With DFT (r2SCAN), we obtain for C14 MgCo₂ a plasma energy of 5.93 eV, a Fermi-surface rms average of vF of 4.75 ×10⁵ m/s, a figure of merit ρ0λ of 8.41 ×10⁻¹⁶ Ω m², a minimum plasma energy ħω_p of 5.74 eV, a maximum plasma energy ħω_p of 6.02 eV and a ρλ product along the best axis of 8.15 ×10⁻¹⁶ Ω m².
Calculations on Hf₂V₃Si₄ (space group #14) with DFT (r2SCAN) yield a plasma energy of 2.80 eV, a Fermi-surface rms average of vF of 3.06 ×10⁵ m/s, a figure of merit ρ0λ of 20.3 ×10⁻¹⁶ Ω m², a minimum plasma energy ħω_p of 2.58 eV, a maximum plasma energy ħω_p of 3.01 eV and a ρλ product along the best axis of 18.4 ×10⁻¹⁶ Ω m².
Calculations on HfRhIrAl (space group #119) with DFT (r2SCAN) yield a plasma energy of 4.95 eV, a Fermi-surface rms average of vF of 8.31 ×10⁵ m/s, a figure of merit ρ0λ of 16.8 ×10⁻¹⁶ Ω m², a minimum plasma energy ħω_p of 1.21 eV, a maximum plasma energy ħω_p of 8.41 eV and a ρλ product along the best axis of 5.90 ×10⁻¹⁶ Ω m².
With DFT (r2SCAN), we obtain for Sc₄NCl₅ (space group #12) a plasma energy of 1.62 eV, a Fermi-surface rms average of vF of 3.74 ×10⁵ m/s, a figure of merit ρ0λ of 76.6 ×10⁻¹⁶ Ω m², a minimum plasma energy ħω_p of 0.25 eV, a maximum plasma energy ħω_p of 2.75 eV and a ρλ product along the best axis of 26.8 ×10⁻¹⁶ Ω m².
With DFT (r2SCAN), we obtain for Ba₂ZnF₇ (space group #15) a plasma energy of 0.56 eV, a Fermi-surface rms average of vF of 0.52 ×10⁵ m/s, a figure of merit ρ0λ of 86.7 ×10⁻¹⁶ Ω m², a minimum plasma energy ħω_p of 0.38 eV, a maximum plasma energy ħω_p of 0.74 eV and a ρλ product along the best axis of 54.8 ×10⁻¹⁶ Ω m².
With DFT (r2SCAN), we obtain for Ti₂Mo₄Si₅ (space group #72) a plasma energy of 2.52 eV, a Fermi-surface rms average of vF of 2.60 ×10⁵ m/s, a figure of merit ρ0λ of 22.0 ×10⁻¹⁶ Ω m², a minimum plasma energy ħω_p of 1.68 eV, a maximum plasma energy ħω_p of 3.50 eV and a ρλ product along the best axis of 12.7 ×10⁻¹⁶ Ω m².
With DFT (r2SCAN), we obtain for Nb6CrRh (space group I4/mmm) a plasma energy of 5.27 eV, a Fermi-surface rms average of vF of 5.11 ×10⁵ m/s, a figure of merit ρ0λ of 10.1 ×10⁻¹⁶ Ω m², a minimum plasma energy ħω_p of 4.03 eV, a maximum plasma energy ħω_p of 5.80 eV and a ρλ product along the best axis of 8.38 ×10⁻¹⁶ Ω m².
With r²SCAN+rVV10, we obtain for SrHfBi₂ (space group #166) a plasma energy of 2.21 eV, a Fermi-surface rms average of vF of 5.73 ×10⁵ m/s, a figure of merit ρ0λ of 59.4 ×10⁻¹⁶ Ω m², a minimum plasma energy ħω_p of 1.78 eV, a maximum plasma energy ħω_p of 2.40 eV and a ρλ product along the best axis of 51.3 ×10⁻¹⁶ Ω m².